DFT results

Formula & Symmetry & System & Functional & Result \\
\hline
Al4 Ta1 Ti1(100) surface & P2/m & film 12.1 angstroms in thickness & DFT (LDA) & average nearest-neighbor distance 2.685 Å; slab thickness d between the centres of the outermost atoms 10.34 Å; minimum nearest-neighbour distance 2.632 Å \\
Cu1 O2 Sn1 & P4mm & nanosheet, 2 monolayers & rev-vdW-DF2 & average nearest-neighbor distance 2.021 Å; geometric thickness (center to center of the outermost atoms) 6.050 Å; mean interlayer d-spacing 4.478 Å \\